Computed values

Crystal, Symmetry, Theory, Formation energy [eV per atom]
Cu6Be17Ga, R3m, DFT (r2SCAN), -0.1
Cs18Br19, P-1, r²SCAN+rVV10, -2.0
Al17Co7FeGe3, Amm2, DFT (r2SCAN), -0.3
NaHfO(AsO4), C2/c, DFT (r2SCAN), -2.5
Sc2ZrTe4, P21/m, r²SCAN+rVV10, -1.3
Sr3B2N4, P212121, DFT (r2SCAN), -1.3
YThN2, R-3m, r²SCAN+rVV10, -1.9
Ba6Hf3O10(O2)2, C2/c, r²SCAN+rVV10, -3.2